{"compound": "interstitial Pt in amorphous Al2O3", "system": "charge +1, Fermi level at the gap centre, ⟨lowest-energy site⟩ averaged over the simulation cells", "method": "r2SCAN+rVV10 on r2SCAN geometries", "remark": "not checked against measurements; a learned potential made the glass", "solution energy relative to bulk Pt [eV]": 3.38, "formation energy with μ_Pt set to the energy of an isolated Pt atom [eV]": -2.73}